Formula	Space group	Functional	Result	measured
SbInSeTe2	R3m	PBE+D3(BJ)	density 6.530 g/cm³; mean nearest-neighbor separation 2.931 Å; a-axis length 4.183 Å; c lattice constant 28.73 Å; average nearest-neighbor distance at the 6-coordinate In site 2.913 Å	-
Cs3Sr	Pm-3m	r²SCAN	density 2.060 g/cm³; mean nearest-neighbor separation 5.175 Å; a-axis length 7.319 Å; average nearest-neighbor distance at the 12-coordinate Cs site 5.175 Å	-
RuCu2Co2	I4/mmm	GGA-PBEsol	density 10.00 g/cm³; mean nearest-neighbor separation 2.453 Å; a-axis length 2.517 Å; c lattice constant 18.14 Å; average nearest-neighbor distance at the 12-coordinate Cu site 2.566 Å	-
IrPt2NiSi4	Pm	r²SCAN	density 11.09 g/cm³; mean nearest-neighbor separation 2.368 Å; a-axis length 5.408 Å; b 3.514 Å; c lattice constant 5.938 Å; β angle of the conventional unit cell 90.45 °	-
KLaZr2O6	Amm2	GGA-PBEsol	density 5.409 g/cm³; mean nearest-neighbor separation 2.178 Å; a-axis length 8.301 Å; b 5.787 Å; c lattice constant 5.834 Å; average nearest-neighbor distance at the 6-coordinate Zr site 2.078 Å	-
NaH2P3O9	P-1	r²SCAN	density 2.862 g/cm³; mean nearest-neighbor separation 1.455 Å; a-axis length 6.735 Å; b 7.304 Å; c lattice constant 7.566 Å; mean first-shell distance at the P site 1.609 Å	-
ordered PtGe0.5Si0.5	P4mm	GGA-PBEsol	density 13.55 g/cm³; mean nearest-neighbor separation 2.477 Å; a-axis length 3.468 Å; c lattice constant 5.002 Å; average nearest-neighbor distance at the 10-coordinate Pt site 2.731 Å	-
NaCuH2O2	Pm	GGA-PBEsol	density 3.542 g/cm³; mean nearest-neighbor separation 1.361 Å; a-axis length 3.053 Å; b 3.704 Å; c lattice constant 5.211 Å; β angle of the conventional unit cell 106.5 °	-
AgTiAl2	P-6m2	GGA-PBE	density 5.233 g/cm³; mean nearest-neighbor separation 2.810 Å; a-axis length 2.922 Å; c lattice constant 8.996 Å; average nearest-neighbor distance at the 12-coordinate Ti site 2.868 Å	-
AlN	Fm-3m	GGA-PBEsol	density 4.114 g/cm³; mean nearest-neighbor separation 2.022 Å; a-axis length 4.045 Å; average nearest-neighbor distance at the 6-coordinate Al site 2.022 Å	a = 4.043 Å (rock salt (B1)); AlN (phase not stated): density 3.26 g/cm³ (298 K, hexagonal)
PtRh2Ni3Al6	Pmm2	GGA-PBEsol	density 8.045 g/cm³; mean nearest-neighbor separation 2.528 Å; a-axis length 2.888 Å; b 5.840 Å; c lattice constant 9.042 Å; average nearest-neighbor distance at the 14-coordinate Pt site 2.749 Å	-
Ca2HfRuO6	C2/m	GGA-PBE	density 6.104 g/cm³; mean nearest-neighbor separation 2.081 Å; a-axis length 9.598 Å; b 5.629 Å; c lattice constant 5.606 Å; β angle of the conventional unit cell 125.0 °	-
MoCoP2	P-3m1	GGA-PBE	density 6.802 g/cm³; mean nearest-neighbor separation 2.312 Å; a-axis length 3.303 Å; c lattice constant 5.603 Å; average nearest-neighbor distance at the 6-coordinate Co site 2.252 Å	-
ordered AlTe0.5Se0.5	P6_3mc	r2SCAN+D3(BJ)	density 3.861 g/cm³; mean nearest-neighbor separation 2.544 Å; a-axis length 3.911 Å; c lattice constant 16.92 Å; average nearest-neighbor distance at the 4-coordinate Al site 2.560 Å	-
In	Im-3m	GGA-PBE	density 6.846 g/cm³; mean nearest-neighbor separation 3.307 Å; a-axis length 3.819 Å; average nearest-neighbor distance at the 8-coordinate In site 3.307 Å	In (face-centred tetragonal, I4/mmm): density 7.29 g/cm³ (293 K, X-ray diffraction)
WMnO4	Cmmm	GGA-PBE	density 7.436 g/cm³; mean nearest-neighbor separation 1.961 Å; a-axis length 6.547 Å; b 6.963 Å; c lattice constant 2.966 Å; average nearest-neighbor distance at the 6-coordinate W site 1.973 Å	WMnO4 (huebnerite, P2/c): density 7.12 g/cm³ (natural mineral)
HfGe3O8	Immm	GGA-PBE	density 6.867 g/cm³; mean nearest-neighbor separation 1.929 Å; a-axis length 6.013 Å; b 6.423 Å; c lattice constant 6.566 Å; average nearest-neighbor distance at the 6-coordinate Hf site 2.055 Å	-
In3AlN4	P3m1	GGA-PBEsol	density 6.243 g/cm³; mean nearest-neighbor separation 2.051 Å; a-axis length 3.425 Å; c lattice constant 11.19 Å; average nearest-neighbor distance at the 4-coordinate In site 2.134 Å	-
NiAs-type NiS	-	GGA-PBE	density 5.634 g/cm³; mean nearest-neighbor separation 2.377 Å; a-axis length 3.449 Å; c lattice constant 5.192 Å; average nearest-neighbor distance at the 6-coordinate S site 2.377 Å	density 5.5 g/cm³ (NiAs type), a = 3.427, c = 5.311 Å (NiAs type)
PbMg3Se2Te2	Cm	GGA-PBEsol	density 4.671 g/cm³; mean nearest-neighbor separation 2.670 Å; a-axis length 15.73 Å; b 4.381 Å; c lattice constant 7.477 Å; β angle of the conventional unit cell 107.0 °	-
cubic PbTiO3	-	GGA-PBEsol	density 8.354 g/cm³; mean nearest-neighbor separation 2.122 Å; a-axis length 3.920 Å; average nearest-neighbor distance at the 12-coordinate Pb site 2.772 Å	a = 3.961 Å (cubic perovskite); PbTiO3 (macedonite, tetragonal perovskite, P4mm): density 7.82 g/cm³
ordered CuSe0.5Te0.5	P-6m2	GGA-PBEsol	density 7.672 g/cm³; mean nearest-neighbor separation 2.587 Å; a-axis length 3.996 Å; c lattice constant 5.223 Å; average nearest-neighbor distance at the 7-coordinate Cu site 2.633 Å	-
ordered Hg0.5Cd0.5Te	P6_3mc	GGA-PBE	density 6.443 g/cm³; mean nearest-neighbor separation 2.872 Å; a-axis length 4.695 Å; c lattice constant 15.34 Å; average nearest-neighbor distance at the 4-coordinate Cd site 2.870 Å	-
ordered Ba0.5Sr0.5ZrO3	R3m	GGA-PBEsol	density 5.811 g/cm³; mean nearest-neighbor separation 2.202 Å; a-axis length 5.873 Å; c lattice constant 14.45 Å; average nearest-neighbor distance at the 6-coordinate Zr site 2.081 Å	-